Simulation summary

compound, theory, result
Pnma BaI2 (001) on Pnma YCrO3 (110), r²SCAN+rVV10 with HSE06 band edges, Ev(BaI2) - Ev(YCrO3) -0.602 eV; Ec(BaI2) - Ec(YCrO3) -1.14 eV
Cmc21 Bi2GeO5(100) on Fm-3m Mg2Si(111), r²SCAN+rVV10 with HSE06 band edges, Ev(Bi2GeO5) - Ev(Mg2Si) -3.13 eV; Ec(Bi2GeO5) - Ec(Mg2Si) -0.139 eV
Cmce P (010) on F-43m AlP (110), r²SCAN+rVV10 with HSE06 band edges, Ev(P) - Ev(AlP) 1.46 eV; Ec(P) - Ec(AlP) -0.412 eV
I4/mmm Ba2ZnN2 (001) on Fm-3m MgO (100), r²SCAN+rVV10 with HSE06 band edges, Ev(Ba2ZnN2) - Ev(MgO) 2.51 eV; Ec(Ba2ZnN2) - Ec(MgO) -3.00 eV